DFT results

We ran HSE06 on $\mathrm{N_{i}}$ in c-boron nitride (net spin 1 μB at charge 0 and 0 μB at charge -1) (remark: such energies were too low in their lab check) and found that its vertical emission energy for radiative capture of an electron by the defect in charge state 0 is 1.74 eV, its vertical absorption energy for exciting an electron from the defect at charge -1 to the conduction band is 3.14 eV, its vertical emission energy for radiative hole capture at charge state -1 is 2.65 eV and its E$_{opt}$ (vertical), hole photoionization to the valence band from charge 0 is 4.05 eV.